Formula; Case; Method; Remark; Initial-state contribution to the O 1s binding energy shift from the average over O atoms in the defect-free film [eV]; Initial-state oxygen 1s core-electron binding energy minus that of the same atom without the defect [eV]
low-density amorphous structure of InGaZnO4 at 5.24 grams per cubic centimetre; "O atom (bonded to 1 In, 1 Ga and 1 Zn; 3.19 Å from the defect) at an O vacancy (charge 0; the missing O was bonded to 1 Ga and 2 Zn; nearest metals Ga at 1.6 Å, Zn at 1.7 Å, Zn at 2.1 Å, Zn at 2.9 Å and Ga at 3.0 Å)"; r²SCAN; "not checked against measurements; a learned potential made the glass; includes a lasting rearrangement of the glass; with the core hole its sign may differ"; -0.30; -0.32